Calculated properties

Within r2SCAN with HSE06 band edges, Zn on Ti's site in tetragonal BaTiO3 [P4mm] (with the pure elements as reservoirs) (remark: the perfect host is probably unstable at 0 K; not checked against measurements) is found to have a defect formation energy with E_F halfway between the VBM and CBM of 6.67 eV and an equilibrium charge state for a mid-gap Fermi level of -2 e.

LiNi₂Si [Fm-3m] was studied in RPBE + Boltzmann transport with electron-phonon scattering (remark: the same calculation in r2SCAN missed its lab check), where its intrinsic (phonon-limited) resistivity ρ at 295 K equals 6.87 μΩ cm and its carrier mean free path of the electrons at 295 K, as the ρλ product over the electron-phonon resistivity equals 9.52 nm.

Nb on Si's site in β-Si3N4 [P63/m] (net spin 2 μB at charge -1 and 1 μB at charge -2) was studied in DD-r2SCAN (remark: such values missed their lab check), where its reorganisation energy λ for q = -1, starting at the q = -2 equilibrium geometry equals 1.26 eV, its Huang–Rhys factor in charge state -1, starting from the geometry of charge state -2 equals 25, its effective harmonic phonon energy of the q = -1 potential energy curve in the -1/-2 configuration coordinate diagram equals 45 meV, its reorganisation energy λ for q = -2, starting at the q = -1 equilibrium geometry equals 0.93 eV, its Huang–Rhys factor in charge state -2, starting from the geometry of charge state -1 equals 21 and its effective harmonic phonon energy of the q = -2 potential energy curve in the -1/-2 configuration coordinate diagram equals 38 meV.

Within DFT-HSE06, a nickel atom occupying an indium lattice site (NiIn) in bixbyite In₂O₃ [Ia-3] (In site, CN = 6 (O), d_avg = 2.18 Å, M = 1 μB (q = 0), 2 μB (q = -1)) is found to have a transition level ε(0/-) measured from the VBM of 1.43 eV and a transition level ε(0/-) measured down from the CBM of 1.17 eV.

the gas-phase dissociation InMe2(nPr) → InMe2 + nPr was studied in ωB97M-V//ωB97X-D3(BJ) (remark: not checked against measurements), where its 0 K bond dissociation energy equals 2.55 eV.

Y₂Rh₃Sn₅ [Cmc2₁] (r²SCAN geometry, a < c < b setting) was studied in PBEsol + Boltzmann transport with a constant relaxation time (remark: the same calculation in r2SCAN missed its lab check on Hall coefficients for a constant mean free path; so anisotropic that a polycrystal's value can lie far from the mean), where its low-field ordinary Hall constant at 295 K for a field applied along the a direction (positive if hole-like) equals 8.50 ×10⁻¹⁰ m³/C, its low-field ordinary Hall constant at 295 K for a field applied along the b direction (positive if hole-like) equals 3.07 ×10⁻¹⁰ m³/C, its low-field ordinary Hall coefficient R_H at 295 K for B ∥ c equals 5.91 ×10⁻¹⁰ m³/C and its directionally averaged low-field Hall coefficient R_0 at T = 295 K equals 5.83 ×10⁻¹⁰ m³/C.

A surface Mo atom (bonded to 10 Mo, and to 3 C of the adsorbate; 0.1 Å above the adsorbate-free surface's top heavy atom) beside the adsorbed product of the step RuCp2 → Ru(C5H5)* + C5H5* on bare Mo(110) (coverage 0.89 per nm²) was studied in RPBE ΔSCF on r2SCAN+rVV10 geometries (remark: its lab check passed, but had no case like this; the product may have lower forms), where its Mo 3d5/2 BE (vs. E_F, one-point calibration to experiment) equals 227.77 eV and its Mo 3d5/2 chemical shift referenced to the substrate's own Mo 3d5/2 line equals -0.13 eV.

The reaction RuO4 → RuO3* + O* at a full inhibitor layer of ethanethiol (bound by EtSH → C2H5S* + ½ H2; 6.3 per nm²) on bare Ru(0001) (1.57 nm² cell, gas at 10 Pa) was studied in transition-state theory on optB88-vdW//r2SCAN+rVV10 (remark: not checked against measurements; each molecule is taken to wait as the bound ion; from a constrained structure, not a true saddle; the adsorbed precursor is ionized, so this holds only at about one per cell; the inhibitors move aside, over an unknown barrier; the rate leaves out the wait in a deeper state, so may be far too fast; the top may be a constrained point on the way into the layer; with estimated vibrations), where its Arrhenius activation energy E_a with the adsorbed state as initial state, T = 250 °C equals 0.79 eV and its log10 k_fwd (k_fwd in s⁻¹, adsorbed reactant) at 250 °C equals 4.0.

a supported Pt_4 cluster on bare ZrN(100) (lowest-energy structure found, unreacted with the surface) was studied in DFT-PBEsol (remark: the same calculation in r2SCAN+rVV10 missed its lab check), where its energy gain per atom on clustering of isolated adatoms (positive if clustering is favourable) equals 0.57 eV, its detachment energy of one atom to an isolated adatom equals 0.80 eV, its E_form per atom (vs. bulk metal) equals 0.65 eV and its fragmentation energy into adsorbed clusters of 2 and 2 atoms equals 1.66 eV.

Within r2SCAN ΔSCF on r2SCAN+rVV10 geometries, an F atom (bonded to Ti; F-Ti 1.77 Å) of intact adsorbed TiF4 on clean Si-Co-Si trilayer-terminated CoSi₂(111) (adsorbate coverage of 0.91 per nm²) (remark: not checked against measurements) is found to have a F 1s CLS vs. Ti-bonded F in gas-phase TiF₄ (WF of the adsorbate-free surface added) of -3.53 eV, an initial-state contribution to the F 1s core-level shift relative to F bonded to Ti in gas-phase TiF₄, with the work function of the adsorbate-free surface added of -0.71 eV and a F 1s BE shift due to final-state effects, referenced to F bound to Ti in TiF₄ vapor (WF of the adsorbate-free surface added to the BE) of -2.82 eV.

The I_1 stacking fault on (0001) in ZnO [P6₃mc] (compressed by 3% perpendicular to the plane, with the work term for that constant stress included, periodic images 48 Å apart) was studied in DFT-r2SCAN (remark: not checked against measurements), where its calculated band gap reduction equals 0.033 eV, its valence band maximum relative to that of the perfect crystal equals 0.019 eV and its E_CBM − E_CBM(perfect crystal) equals -0.014 eV.

Within r2SCAN+rVV10, TiCl₄ adsorption on the pristine WC(0001) slab with W termination (non-dissociative adsorption, θ = 1.14 nm⁻²) (remark: this method missed its lab check; at best metastable, as a reacted form is lower in r2SCAN+rVV10) is found to have an E_ads (negative for stable adsorption) of -2.54 eV.

A vacancy–carbon defect pair (VO–CSi) in low quartz (SiO₂) (charge -1, spin 1/2, about C1 symmetry, nucleus: O with 2 Si at 1.62 to 1.65 Å, 3.08 Å from the atom with the most spin) was studied in DFT-HSE06, where its smallest-magnitude principal value of the ¹⁷O hyperfine tensor equals -6.97 MHz, its intermediate-magnitude principal value of the ¹⁷O hyperfine tensor equals -7.17 MHz, its largest-magnitude principal value of the ¹⁷O hyperfine tensor equals -9.96 MHz and its core-polarization contribution to the ¹⁷O isotropic hyperfine coupling constant equals 0.44 MHz.

The reaction GeH3SiH3(g) → GeH3* + SiH3* (dissociative adsorption) at two bonded surface atoms (bare Si and bare Si) on otherwise H-covered Si(110) (1.25 nm² cell) was studied in HSE06-D3(BJ)//r2SCAN+rVV10 (remark: not checked against measurements), where its reactant adsorption energy (negative if bound) equals -0.70 eV and its energy change on forming the product from the separated reactants equals -2.77 eV.

atomic I adsorbed on N-terminated ε-TaN(10-11) was studied in RPBE//rev-vdW-DF2 (remark: the same calculation in rev-vdW-DF2 missed its lab check on binding energies), where its harmonic free energy of adsorption at 10 Pa and 200 °C equals -2.21 eV, its harmonic free energy of adsorption at 10 Pa and 300 °C equals -2.00 eV and its harmonic free energy of adsorption at 10 Pa and 400 °C equals -1.80 eV.

Within LAK on r2SCAN geometries, an In atom (bonded to 5 O at 2.06 to 2.41 Å) in amorphous In-Ga oxide (In:Ga = 1:5) (defect-free, quenched sample 1) (remark: such values missed their lab check, which had only other elements; a learned potential made the glass; the sign means little, as η is near 1) is found to have a quadrupole coupling constant C_Q of ¹¹⁵In of -126 MHz.